Calculated properties

crystal; case; functional; remark; activation energy from the adsorbed reactant [eV]
SiH2F* → SiH2* + F* on Si-terminated HfSi(210) (b < c < a); -; r²SCAN+rVV10//rev-vdW-DF2; the same calculation in rev-vdW-DF2 missed its lab check; 0.43
dissociation of adsorbed TaI5 into TaI4* and I* on Al-terminated Al3Ta(110) bearing 5.0 C2H5 per nm²; 1.4 nm² cell; rev-vdW-DF2; "this method missed its lab check on clean surfaces' barriers; the layer rearranges into a higher form than its reference, and a lower one may exist"; 0.38